Simulation summary

| compound | symmetry | theory | result |
|---|---|---|---|
| C₁₂H₈Ag₂N₈O₆ | C2/c, no. 15 | r²SCAN+rVV10 | mean Bader basin volume (Ag) 19.9 Å³; mean Bader basin volume (C) 9.2 Å³; mean Bader basin volume (O) 14.5 Å³; mean Bader basin volume (N) 10.7 Å³; mean Bader basin volume (H) 5.2 Å³ |
| AlPtPdMg | F-43m, no. 216 | DFT-r2SCAN | mean Bader basin volume (Mg) 5.0 Å³; mean Bader basin volume (Pd) 20.9 Å³; mean Bader basin volume (Pt) 26.7 Å³; mean Bader basin volume (Al) 6.6 Å³ |